DFT results

1. H at an interstitial site of the Σ5 (210)[001] symmetrical tilt boundary in CsCl-structured RuAl, energetically preferred site, 1.19 nm² of boundary area per solute atom: r²SCAN shortest H-Ru distance from the solute 1.87 Å, shortest H-Al distance from the solute 2.50 Å, Bader charge of the H solute -0.28 e, Voronoi volume of the H solute 9.0 Å³